First-principles data

CaIn2Ge2 (P-3m1) / DFT-r2SCAN / In 5s electron count per atom (filled states) 1.0 / barycentre of the filled part of the In 5s band referenced to the Fermi energy -6.41 eV / In 5p electron count per atom (filled states) 1.8 / barycentre of the filled part of the In 5p band referenced to the Fermi energy -4.49 eV / Ge 4s electron count per atom (filled states) 1.4 / barycentre of the filled part of the Ge 4s band referenced to the Fermi energy -8.57 eV
Y4PtAl3 (Pmm2) / DFT-r2SCAN / DOS at E_F with SOC 0.61 per eV per atom / E_coh (SOC) 4.71 eV/atom
Sc4AsSe2S (P2/m) / DFT-r2SCAN / width of the photon-energy range with hyperbolic dispersion 0.00 eV / mean interband ε″ (800–2500 nm) 12
α-NaAlO2 (R-3m) / DFT-r2SCAN / electron effective mass m* 0.42 m_0
ordered Ba0.5Ca0.5S (P4/nmm) / r2SCAN+rVV10 / computed E_gap 2.45 eV
copper(I) sulfide (Cu2S) (P21) / DFT-r2SCAN / nearest-neighbour Cu–S distance 2.17 Å
SrBiSe3 (P212121) / r2SCAN+rVV10 / splitting of the top two valence bands 0.00 eV
monazite-type yttrium phosphate / DFT-r2SCAN / mean atoms-in-molecules (AIM) charge on Y 2.36 e / mean atoms-in-molecules (AIM) charge on P 3.88 e / mean atoms-in-molecules (AIM) charge on O -1.56 e
Y2AgSi3 (Imm2) / DFT-r2SCAN / V_zz(Ag) 5.88 ×10²¹ V/m² / asymmetry parameter of the electric field gradient at Ag 0.40
Li2Mn5(PO4)4 (P-1) / r2SCAN+U / net magnetic moment μ 0.19 Bohr magnetons per atom
CsAgCdTe2 (I-4m2) / r2SCAN+rVV10 / electron effective mass m* 0.21 m_0
Sr4HgF10 (I4/m) / DFT-r2SCAN / splitting of the top two valence bands 0.00 eV
Sc3Zr3CuTe2 (P-62m) / DFT-r2SCAN / Te 5s electron count per atom (filled states) 1.7 / barycentre of the filled part of the Te 5s band referenced to the Fermi energy -12.77 eV / Te 5p electron count per atom (filled states) 4.5 / barycentre of the filled part of the Te 5p band referenced to the Fermi energy -4.63 eV
Ca2PdCuP2 (P-6m2) / DFT-r2SCAN / nearest-neighbour Cu–P distance 2.33 Å / nearest-neighbour Pd–P distance 2.33 Å / nearest-neighbour Ca–Pd distance 3.09 Å
alfredopetrovite (Al2(SeO3)3·6H2O) / r2SCAN+rVV10 / V_zz(Al) -0.29 ×10²¹ V/m² / asymmetry parameter of the electric field gradient at Al 0.00 / unsigned quadrupole coupling constant (QCC) of Al 1.01 MHz / highest zero-field quadrupole resonance frequency of the Al nuclei 0.303 MHz / V_zz(Se) -36.4 ×10²¹ V/m² / asymmetry parameter of the electric field gradient at Se 0.16
SiSb2 (Pbam), 121Sb Mössbauer spectrum / r2SCAN+rVV10 / site-averaged isomer shift δ_IS (rel. to InSb) -1.80 mm/s
PbInTiI6 (P1) / r2SCAN+U+rVV10 / absolute local spin moment on Ti including SOC 0.96 μ_B / net spin magnetic moment including spin–orbit interaction 1.00 μB per formula unit
KEu2TaO6 (C2/m) / DFT-r2SCAN / K 3p electron count per atom (filled states) 5.9 / barycentre of the filled part of the K 3p band referenced to the valence band edge E_v -12.53 eV / Eu 5d electron count per atom (filled states) 1.1 / barycentre of the filled part of the Eu 5d band referenced to the valence band edge E_v -3.06 eV / Eu 4f electron count per atom (filled states) 6.2 / barycentre of the filled part of the Eu 4f band referenced to the valence band edge E_v -1.07 eV
Ca10V6O25 (P-6) / DFT-r2SCAN / slope of E_g versus pressure -6.3 meV/GPa / computed bandgap volume deformation potential α_V 0.37 eV / computed volume deformation potential of the minimum direct band gap 0.29 eV / bulk modulus of elasticity 58.3 GPa
La13In2 (P-1) / DFT-r2SCAN / nearest-neighbour La–In distance 3.28 Å / shortest La–La distance 3.36 Å
Mn3Pd7 (C2/m) / DFT-r2SCAN / fractional change in magnetic moment per fractional change in volume 0.26 / bulk modulus of elasticity 156 GPa
Sc3CuZn2 (P4/mmm) / DFT-r2SCAN / net magnetic moment μ 0.00 Bohr magnetons per atom
Rb2LiAmBr6 (Fm-3m) / r2SCAN+rVV10 / nearest-neighbour Li–Br distance 2.66 Å / nearest-neighbour Am–Br distance 2.82 Å / nearest-neighbour Rb–Br distance 3.88 Å
SrPt2Al5 (Immm) / DFT-r2SCAN / Re(ε) at 633 nm -3.6 / Im(ε) at 633 nm 15
C7H6N6O6 (P-1) / r2SCAN+rVV10 / splitting of the top two valence bands 0.01 eV
FrCaAlF6 (Imma) / DFT-r2SCAN / average Bader volume per Fr atom 41.3 Å³ / average Bader volume per Ca atom 11.6 Å³ / average Bader volume per Al atom 3.0 Å³ / average Bader volume per F atom 15.4 Å³
HgTcF6 (C2/m) / r2SCAN+rVV10 / hole effective mass along the a axis 9.6 m_0
C13H10N4O (P-1) / r2SCAN+rVV10 / C 2p electron count per atom (filled states) 2.6 / barycentre of the filled part of the C 2p band referenced to the valence band edge E_v -5.26 eV / H 1s electron count per atom (filled states) 0.7 / barycentre of the filled part of the H 1s band referenced to the valence band edge E_v -5.78 eV / O 2p electron count per atom (filled states) 4.6 / barycentre of the filled part of the O 2p band referenced to the valence band edge E_v -3.18 eV
V2FeB2 (Immm) / DFT-r2SCAN / fractional change in magnetic moment per fractional change in volume 2.03 / bulk modulus of elasticity 259 GPa
zinc-blende indium phosphide (F-43m) / GW (G0W0 from r2SCAN) / computed smallest direct band-gap energy E_g,dir 1.45 eV / QP weight at the VBM 0.76 / Z factor at the conduction band edge 0.79 / computed band gap with SOC 1.42 eV / computed minimum vertical band gap in the presence of SOC 1.42 eV [experiment: band gap = 1.35 eV (300 K), band gap = 1.34 eV (zinc blende, 300 K)]
PbHfCl6 (P-31c) / r2SCAN+rVV10 / V/N 30.0 Å³ per atom
TlP2IO8 (C2/m) / r2SCAN shifted to the HSE06 gap with spin–orbit coupling / direct-transition absorption onset at α = 1 × 10⁴ cm⁻¹ 3.32 eV / computed absorption onset energy minus bandgap 0.04 eV / direct-transition absorption onset at α = 10 × 10⁴ cm⁻¹ 3.55 eV / optical absorption coefficient for vertical transitions at a wavelength of 589 nm 0.00 per μm / ideal solar cell efficiency η (thickness L = 0.5 μm, direct absorption) 2.1 %